First-principles data

Task: estimate the DFT-r2SCAN result for an O atom (bonded to 3 In and 1 Ga; 3.56 Å from the defect) at an O vacancy holding one H (charge -1; as H on metal; the missing O was bonded to 1 In, 1 Ga and 1 Zn; nearest metals In at 1.5 Å, Ga at 1.6 Å, Ga at 2.6 Å, Ga at 3.5 Å and Ga at 3.6 Å) in amorphous form of InGaZnO4 (remark: such values missed their lab check; a learned potential made the glass; the structure isn't a minimum in HSE06; metals trap two of the electrons, and in HSE06 such forms are almost never as stable as charge +1).
Answer: nuclear quadrupole coupling constant C_Q of ¹⁷O -2.30 MHz and EFG asymmetry parameter η 0.85